Computed values

formula & case & theory & remark & result \\
\hline
amorphous Si54Y37Ti9 oxynitride with 17% N & - & a learned potential & - & density (d) 3.706 g/cm³; number of atoms per unit volume 75.915 atoms/nm³; average coordination number of the cations 5.079 \\
amorphous InSnOx (In:Sn = 73:27) & - & DFT (r2SCAN) & a learned potential made the glass & DC dielectric constant 15.872 \\
amorphous Ti67Si21Hf12 oxide & - & r2SCAN+rVV10 & a learned potential made the glass & volumetric mass density 4.20 g/cm³ \\
amorphous Ta₀.₈₇Hf₀.₁₃O₂.₄₃ & - & DFT (r2SCAN) & a learned potential made the glass & DC dielectric constant 19.162 \\
amorphous Ni50Y50 & - & DFT (r2SCAN) & a learned potential made the glass; this method failed its lab check & κ_total(600 K) 8.30 W/(m·K) \\
amorphous O-Ta (28.6 at.% Ta, balance O) & point defect Cᵢ & hybrid DFT (HSE06) & this method failed its lab check; a learned potential made the glass & CTL standard deviation across sites, (-1/-4), relative to E_VBM 0.26 eV; CTL standard deviation across sites, (+2/-2), relative to E_VBM 0.13 eV; CTL standard deviation across sites, (+2/-4), relative to E_VBM 0.10 eV \\
amorphous Se₀.₈₁Sb₀.₁₂Ge₀.₀₇ & - & r2SCAN+rVV10 & a learned potential made the glass & ion-clamped dielectric constant 8.59; relative permittivity εr (static) 15.0 \\
amorphous Te₀.₇₆P₀.₁₃Se₀.₁₁ & - & r2SCAN+rVV10 & a learned potential made the glass; this method failed its lab check; its conductivities tend to be low & AF thermal conductivity at 600 K 0.138 W/(m·K) \\
amorphous silicon aluminum oxynitride (Si₀.₈₉Al₀.₁₁O₀.₂₀₅N₁.₁₆) & - & r2SCAN with HSE06's shift & a learned potential made the glass & computed Tauc optical gap 4.454 eV; index of refraction (n) for 633 nm light 1.976 \\
amorphous aluminum silicon hafnium oxynitride (Al₀.₄₉Si₀.₂₈Hf₀.₂₃O₀.₈₂₃N₀.₆₂₁) & - & r2SCAN+rVV10 & a learned potential made the glass & 300 K min. thermal conductivity (Cahill-Pohl) 1.2 W/(m·K); Cahill–Pohl κ_min(T → ∞) 1.5 W/(m·K); longitudinal acoustic (LA) sound velocity vLA 6.57 km/s; S-wave velocity 3.67 km/s \\
amorphous Hf₀.₅₈Al₀.₃₇Y₀.₀₅O₁.₇₉ & - & r2SCAN with HSE06's shift & a learned potential made the glass & computed Tauc optical gap 5.685 eV; index of refraction (n) for 633 nm light 1.960 \\
amorphous Se₀.₉₁Si₀.₀₉ & - & r2SCAN with HSE06's shift & a learned potential made the glass & index of refraction (n) for 1550 nm light 2.553 \\
amorphous Hf₀.₉₃Pb₀.₀₇O₁.₉₃ & - & r2SCAN+rVV10 & a learned potential made the glass; this method failed its lab check; its conductivities tend to be low & AF thermal conductivity at 600 K 0.952 W/(m·K) \\
amorphous Si₀.₈Sr₀.₂O₁.₈ & - & hybrid DFT (HSE06) & a learned potential made the glass & computed Eg including tail states 5.602 eV \\
amorphous In₀.₈₅Si₀.₀₈Mg₀.₀₇O₁.₅ & - & r2SCAN+rVV10 & a learned potential made the glass; this method failed its lab check; its conductivities tend to be low & Allen–Feldman thermal conductivity κAF at 300 K 0.742 W/(m·K); Dth at 300 K 0.306 mm²/s \\
amorphous Bi₀.₅Si₀.₅O₁.₇₅ & - & r2SCAN with HSE06's shift & a learned potential made the glass & computed Tauc optical gap 3.882 eV; index of refraction (n) for 633 nm light 1.947 \\
amorphous Zr₀.₃₃Ti₀.₃Hf₀.₂₃Al₀.₁₄O₁.₉₃ & - & r2SCAN+rVV10 & a learned potential made the glass & harmonic phonon specific heat at 500 K 0.535 J g⁻¹ K⁻¹; harmonic phonon specific heat at 600 K 0.555 J g⁻¹ K⁻¹ \\
amorphous Fe₀.₇₈B₀.₁₄Hf₀.₀₈ & - & DFT (r2SCAN) & a learned potential made the glass & harmonic phonon specific heat at 100 K 0.204 J g⁻¹ K⁻¹; harmonic phonon specific heat at 150 K 0.282 J g⁻¹ K⁻¹; harmonic phonon specific heat at 200 K 0.326 J g⁻¹ K⁻¹; harmonic phonon specific heat at 250 K 0.353 J g⁻¹ K⁻¹; harmonic phonon specific heat at 300 K 0.370 J g⁻¹ K⁻¹; harmonic phonon specific heat at 400 K 0.390 J g⁻¹ K⁻¹ \\
amorphous Co₀.₅₂B₀.₂₈Cr₀.₂ & - & DFT (r2SCAN) & a learned potential made the glass & harmonic phonon specific heat at 100 K 0.218 J g⁻¹ K⁻¹; harmonic phonon specific heat at 150 K 0.325 J g⁻¹ K⁻¹; harmonic phonon specific heat at 200 K 0.394 J g⁻¹ K⁻¹; harmonic phonon specific heat at 250 K 0.439 J g⁻¹ K⁻¹; harmonic phonon specific heat at 300 K 0.469 J g⁻¹ K⁻¹; harmonic phonon specific heat at 400 K 0.506 J g⁻¹ K⁻¹ \\
amorphous Te₀.₄As₀.₃₈Ge₀.₂₂ & - & DFT (r2SCAN) & a learned potential made the glass & DC dielectric constant 21.259 \\
amorphous Co₀.₄₆Fe₀.₂₉B₀.₂Ta₀.₀₅ & - & DFT (r2SCAN) & a learned potential made the glass; this method failed its lab check & phonon thermal conductivity at 300 K 0.82 W/(m·K) \\
amorphous Si82Ta12Y6 oxynitride with 25% N & - & hybrid DFT (HSE06) & a learned potential made the glass & computed Eg including tail states 3.664 eV \\
amorphous Hf₀.₇₁Mg₀.₁₆Ti₀.₁₃O₁.₈₄ & - & DFT (r2SCAN) & a learned potential made the glass & DC dielectric constant 20.795 \\
amorphous Zr51Ti49 oxide & - & r2SCAN+rVV10 & a learned potential made the glass; this method failed its lab check; its conductivities tend to be low & AF thermal conductivity at 600 K 1.31 W/(m·K) \\
amorphous Hf₀.₆₆Ta₀.₁₇Zr₀.₁₇O₂.₀₈ & - & r2SCAN+rVV10 & a learned potential made the glass & harmonic phonon specific heat at 500 K 0.346 J g⁻¹ K⁻¹; harmonic phonon specific heat at 600 K 0.358 J g⁻¹ K⁻¹ \\
amorphous Sn₀.₅₉Al₀.₂₂W₀.₁₉O₂.₀₈ & - & r2SCAN+rVV10 & a learned potential made the glass & average Al Born effective charge Z* 3.01 e; average O Born effective charge Z* -2.02 e; average Sn Born effective charge Z* 4.21 e; average W Born effective charge Z* 5.42 e \\
amorphous Al₀.₃₇Zr₀.₃₂Ge₀.₃₁O₁.₈₁ & - & r2SCAN+rVV10 & a learned potential made the glass & mass per unit volume 4.272 g/cm³; Young's modulus 102.174 GPa; average coordination number of the cations 5.090; average distance between bonded atoms 1.932 angstrom; formation energy E_f -2.848 eV atom⁻¹ \\
amorphous B54Si31Ti15 oxide & - & r2SCAN+rVV10 & a learned potential made the glass & 300 K min. thermal conductivity (Cahill-Pohl) 0.91 W/(m·K); Cahill–Pohl κ_min(T → ∞) 1.0 W/(m·K); longitudinal acoustic (LA) sound velocity vLA 4.67 km/s; S-wave velocity 2.68 km/s \\
amorphous O-Al (40 at.% Al, balance O) & point defect Oᵢ & hybrid DFT (HSE06) & this method missed its lab check; a learned potential made the glass & trap level σ over sites (vertical transition +1 → 0, energies from Ev) 0.90 eV; trap level σ over sites (vertical transition -1 → -2, energies from Ev) 0.66 eV \\
amorphous Al3O3N & interstitial H & hybrid DFT (HSE06) & this method failed its lab check in oxides; a learned potential made the glass; the carrier often lies away from the defect; often metastable & CTL standard deviation across sites, (+1/0), relative to E_VBM 0.46 eV \\
amorphous Si₀.₅₂Y₀.₃₇Al₀.₁₁O₁.₇₆ & - & r2SCAN+rVV10 & a learned potential made the glass & 300 K min. thermal conductivity (Cahill-Pohl) 1.0 W/(m·K); Cahill–Pohl κ_min(T → ∞) 1.2 W/(m·K); longitudinal acoustic (LA) sound velocity vLA 5.70 km/s; S-wave velocity 3.00 km/s \\
amorphous Te₀.₇₅In₀.₁₄Ge₀.₁₁ & - & r2SCAN+rVV10 & a learned potential made the glass; this method failed its lab check; its conductivities tend to be low & AF thermal conductivity at 600 K 0.129 W/(m·K) \\